We ran DFT (PBEsol) on As diffusion along the Σ11 (113)[1-10] symmetric tilt grain boundary in fcc Ir (remark: the same calculation in r2SCAN missed its lab check) and found that its segregation energy relative to the most stable site in bulk Ir (negative = favourable) is -0.83 eV.